With DFT (r2SCAN), we obtain for AlBaSn3 (#107) a spectral reflectance R(λ) at 450 nm of 63 %, a spectral reflectance R(λ) at 550 nm of 58 %, a spectral reflectance R(λ) at 633 nm of 57 % and a spectral reflectance R(λ) at 650 nm of 58 %.

Calculations on K5CuO2(CO3) (Aem2) with r2SCAN+SOC yield a valence-band spin splitting Δv of 6 meV and a spin-orbit-induced spin splitting in the conduction band of 0.00 meV.

Calculations on GaRu4Ti3 (#47) with DFT (r2SCAN) yield a G of 109 GPa, a Young's modulus E of 282 GPa, a Poisson ratio of 0.30, a D_calc of 9.06 g/cm^3, a bulk modulus −V(∂P/∂V) of 231 GPa and a universal anisotropy index A^U of 0.18.

Calculations on F4H2Np (#10) with r2SCAN+rVV10 yield an enthalpy of formation of -2.8 eV per atom.

Calculations on GaTa2Zr (#63) with DFT (r2SCAN) yield a mean Bader basin volume V_Bader of Zr of 16.7 Å^3, a mean Bader basin volume V_Bader of Ta of 18.0 Å^3 and a mean Bader basin volume V_Bader of Ga of 22.3 Å^3.

With r2SCAN+rVV10, we obtain for Zn2SnAs3 (Cc) a K0 of 65 GPa.

With r2SCAN+rVV10, we obtain for Cl2OTc (#12) an electronic DOS at the Fermi energy of 0.39 per eV per atom.

Calculations on BaHfBi2 (R-3m) with r2SCAN+rVV10 yield an average net Bader charge per Ba atom of 1.22 e, an average net Bader charge per Hf atom of 1.55 e and an average net Bader charge per Bi atom of -1.38 e.